Calculated properties

1. monoclinic ZrO2, Ga_Zr–v_O center, charge 0, spin 1/2, on the O site with 3 Zr at a mean 2.09 Å, about C1 symmetry, nucleus: O with 1 Ga at 1.91 Å and 2 Zr at 2.04 to 2.16 Å, 4.04 Å from the atom with the most spin: HSE06 (remark: this charge is never the stable one) ¹⁷O HFC principal value Aii (lowest in magnitude) -16.7 MHz, principal component of A(¹⁷O) with the second-largest magnitude -16.9 MHz, ¹⁷O A-tensor eigenvalue of largest magnitude -23.9 MHz, core-polarisation term of the isotropic ¹⁷O HFCC 1.56 MHz
2. monoclinic HfO2 (P21/c), Mg on Hf's site next to Y on Hf's site, charge 0, spin 1/2, about C1 symmetry, nucleus: O with 1 O at 1.32 Å, 1 Hf at 2.29 Å and 1 Mg at 2.30 Å, with the most spin: HSE06 ¹⁷O HFC principal value Aii (lowest in magnitude) 37.2 MHz, principal component of A(¹⁷O) with the second-largest magnitude 40.6 MHz, ¹⁷O A-tensor eigenvalue of largest magnitude -203 MHz, core-polarisation term of the isotropic ¹⁷O HFCC 66.3 MHz